DFT results

| Compound | Space group | Case | Method | Result | experiment |
|---|---|---|---|---|---|
| Ca2MgPd13Si2 | P4/mmm | - | DFT-r2SCAN | density 8.87 g/cm³; energy above competing phases 37 meV/atom; cohesive energy 4.40 eV/atom; states at Fermi level 0.29 per eV per atom | - |
| NbFeSn | F-43m, cubic | - | DFT-r2SCAN | density 8.08 g/cm³; energy above competing phases 85 meV/atom; cohesive energy 4.79 eV/atom; states at Fermi level 0.35 per eV per atom | - |
| Rh2As | Fm-3m, cubic | - | DFT-r2SCAN | density 10.11 g/cm³; energy above competing phases -116 meV/atom; cohesive energy 5.11 eV/atom; states at Fermi level 0.34 per eV per atom | - |
| TiSnO2F4 | P-1 | - | r2SCAN+rVV10 | density 4.75 g/cm³; energy above competing phases 52 meV/atom; cohesive energy 5.14 eV/atom | - |
| BaAc6Sb4Te2Se | I4/mmm, tetragonal | - | r2SCAN+rVV10 | density 7.26 g/cm³; energy above competing phases 31 meV/atom; cohesive energy 4.87 eV/atom; states at Fermi level 0.28 per eV per atom | - |
| RbGa4O(OH)3F8 | P1, triclinic | NSP calculation | DFT-r2SCAN | density 3.70 g/cm³; cohesive energy 4.20 eV/atom | - |
| IrSiSe | P2_1/c, monoclinic | - | DFT-r2SCAN | density 9.68 g/cm³; energy above competing phases 121 meV/atom; cohesive energy 5.30 eV/atom | - |
| MgGeO3 ilmenite | - | - | r2SCAN+rVV10 | density 5.00 g/cm³; energy above competing phases -3 meV/atom; cohesive energy 5.28 eV/atom | density = 4.97 g/cm³ (ilmenite) |
| Ag16HfTa14MoO48 | R3 | - | r2SCANh | density 9.11 g/cm³; energy above competing phases 13 meV/atom | - |
| Zr3TiGe5 | P63/mcm | - | DFT-r2SCAN | density 6.99 g/cm³; energy above competing phases 161 meV/atom; cohesive energy 5.17 eV/atom; states at Fermi level 0.43 per eV per atom | - |
| AgIrTe4 | P2/m | - | r2SCAN+rVV10 | density 8.49 g/cm³; energy above competing phases 29 meV/atom; cohesive energy 3.64 eV/atom; states at Fermi level 0.27 per eV per atom | - |
| Hf21HgGe2C14Sb12 | R-3, rhombohedral | - | DFT-r2SCAN | density 8.82 g/cm³; cohesive energy 6.35 eV/atom; states at Fermi level 0.162 per eV per atom | - |
| TaV3Ru6 | P21/m | - | DFT-r2SCAN | density 11.21 g/cm³; energy above competing phases 43 meV/atom; cohesive energy 6.27 eV/atom; states at Fermi level 0.54 per eV per atom | - |
| La4ScAu2Bi | I4/mcm, tetragonal | - | r2SCAN+rVV10 | density 8.50 g/cm³; energy above competing phases 51 meV/atom; cohesive energy 4.68 eV/atom; states at Fermi level 0.59 per eV per atom | - |
| W3Mo3Te8 | R-3, rhombohedral | - | rev-vdW-DF2 | density 8.63 g/cm³; energy above competing phases 57 meV/atom; states at Fermi level 0.43 per eV per atom | - |
| WPt2 | Cmcm, orthorhombic | - | DFT-r2SCAN | density 20.89 g/cm³; energy above competing phases 5 meV/atom; cohesive energy 6.79 eV/atom; states at Fermi level 0.38 per eV per atom | - |